Simulation summary

According to DFT-r2SCAN, tetragonal AuGe3Sr in I4mm has a ρλ along the worst axis of 59.9 ×10⁻¹⁶ Ω m².
At the DFT-r2SCAN level, monoclinic Cs3K2O6Os in C2/m shows a ρλ along the worst axis of 428 ×10⁻¹⁶ Ω m² and a degree of spin polarization of the current of 100 %.
At the DFT-r2SCAN level, LaY2Pd in P4/mmm shows a ρλ along the worst axis of 37.0 ×10⁻¹⁶ Ω m².
At the DFT-r2SCAN level, Pd8Au in I4/mmm shows a ρλ along the worst axis of 6.98 ×10⁻¹⁶ Ω m² and a degree of spin polarization of the current of 8 %.
At the DFT-r2SCAN level, monoclinic Ca3PtZn in P2_1/c shows a ρλ along the worst axis of 30.9 ×10⁻¹⁶ Ω m².
At the DFT-r2SCAN level, orthorhombic InLa2Ni9 in Cmmm shows a ρλ along the worst axis of 20.0 ×10⁻¹⁶ Ω m² and a degree of spin polarization of the current of 17 %.
According to DFT-r2SCAN, monoclinic Ag8Au2Ga in C2/m has a ρλ along the worst axis of 12.2 ×10⁻¹⁶ Ω m².
According to DFT-r2SCAN, monoclinic Co6FeGe3 in P2_1/m has a ρλ along the worst axis of 21.4 ×10⁻¹⁶ Ω m² and a degree of spin polarization of the current of 94 %.
According to DFT-r2SCAN, rhombohedral O8Pt4Rb in R-3m has a ρλ along the worst axis of 602 ×10⁻¹⁶ Ω m² and a degree of spin polarization of the current of 100 %.
At the DFT-r2SCAN level, tetragonal CuP2Sn in I-42d shows a ρλ along the worst axis of 15.4 ×10⁻¹⁶ Ω m².
According to DFT-r2SCAN, orthorhombic gallium in Cmcm has a ρλ along the worst axis of 8.61 ×10⁻¹⁶ Ω m².
According to DFT-r2SCAN, orthorhombic MnW5 in Cmmm has a ρλ along the worst axis of 15.5 ×10⁻¹⁶ Ω m² and a degree of spin polarization of the current of -30 %.